Simulation summary

We ran r2SCAN+rVV10 on a C interstitial in InAs and found that its nearest-neighbor C-As distance (charge state +1) is 1.89 Å.